Computed values

Formula	Space group	Case	Method	Remark	Result
zinc-blende BeSe	F-43m	V on Be's site	r2SCAN with HSE06 band edges	-	number of unpaired electrons per defect of charge +1 2; number of unpaired electrons per defect of charge 0 3; number of unpaired electrons per defect of charge -1 4
C2N2S2Sr	C2/c	point defect Li_Sr	r2SCAN with HSE06 band edges	further charges may be stable	number of unpaired electrons per defect of charge 0 1; number of unpaired electrons per defect of charge -1 0.00
Ga2S2Te	I41md	point defect Ni_Ga	r2SCAN+rVV10 with HSE06 band edges	-	number of unpaired electrons per defect of charge 0 3; number of unpaired electrons per defect of charge -1 2; number of unpaired electrons per defect of charge -2 1
Al4O7Sr	C2/c	point defect C_O, 8f lattice site located at 0.19, 0.45, 0.1	r2SCAN with HSE06 band edges	-	number of unpaired electrons per defect of charge -2 0.00
AlInP2	P-4m2	point defect Cr_In	r2SCAN with HSE06 band edges	-	number of unpaired electrons per defect of charge +1 2; number of unpaired electrons per defect of charge 0 3; number of unpaired electrons per defect of charge -1 4; number of unpaired electrons per defect of charge -2 5
chalcopyrite CdP2Sn	I-42d	point defect Va_Sn	r2SCAN+rVV10 with HSE06 band edges	-	number of unpaired electrons per defect of charge +2 0.00; number of unpaired electrons per defect of charge +1 1; number of unpaired electrons per defect of charge 0 0.00
GePdS3	C2/m	point defect Ge_i	r2SCAN+rVV10 with HSE06 band edges	-	number of unpaired electrons per defect of charge +2 0.00; number of unpaired electrons per defect of charge +1 1; number of unpaired electrons per defect of charge 0 0.00
BaP4Te2	Pnma	point defect Ge_P, 4c lattice site at (0.38, 0.25, 0.12) in reduced coordinates	r2SCAN+rVV10 with HSE06 band edges	-	number of unpaired electrons per defect of charge +1 0.00; number of unpaired electrons per defect of charge 0 1; number of unpaired electrons per defect of charge -1 0.00
MgO10P2Ti2	P21/c	point defect Va_Ti	r2SCAN with HSE06 band edges	-	number of unpaired electrons per defect of charge -4 0.00
FRhS	P3m1	point defect O_F	r2SCAN+rVV10 with HSE06 band edges	-	number of unpaired electrons per defect of charge 0 1; number of unpaired electrons per defect of charge -1 0.00
AsCa3N	Pnma	point defect Va_N	r2SCAN with HSE06 band edges	further charges may be stable	number of unpaired electrons per defect of charge +2 1; number of unpaired electrons per defect of charge +1 0.00
H3LiO5S	Pna21	point defect Eu_Li	r2SCAN with HSE06 band edges	further charges may be stable	number of unpaired electrons per defect of charge +2 6; number of unpaired electrons per defect of charge +1 7; number of unpaired electrons per defect of charge 0 8